DFT results

- C2H4Sb4 (Cc), at 3 GPa: r²SCAN+D3(BJ) atomic volume 15.9 Å3/atom
- AgCuInGaSe4 (I-4), +3% biaxial strain in the (100) plane: PET-OMat-S (machine-learned potential) atomic volume 26.1 Å3/atom
- W4BC (P2/c), +0.75% biaxial strain in the (100) plane: DFT (PBEsol) atomic volume 12.7 Å3/atom
- RhPtCuAl3 (Pmm2): PET-OMat-S (machine-learned potential) atomic volume 16.8 Å3/atom